Calculated properties

1. Cr₂Co (space group I4/mmm), (110) surface, film thickness 8.5 Å: r²SCAN mean density of states in a window of roughly ±0.2 eV centred on E_F 1.046 states/eV per atom
2. Rh2Ni3 (space group Immm): PBEsol mean density of states in a window of roughly ±0.2 eV centred on E_F 1.913 states/eV per atom, spin polarisation near the Fermi level -2.41 %, G_H 101.5 GPa, Hill-averaged Young's modulus 263.8 GPa, largest single-site spin moment (m_max) 0.409 μ_B, ν_H 0.300
3. LaAg₂Zn₂ (space group I4/mmm), (100) surface, film thickness 8.5 Å: v2-sregTM (remark: doubtful) mean density of states in a window of roughly ±0.2 eV centred on E_F 0.625 states/eV per atom
4. IrZn8 (space group I4/mmm): HISS mean density of states in a window of roughly ±0.2 eV centred on E_F 0.227 states/eV per atom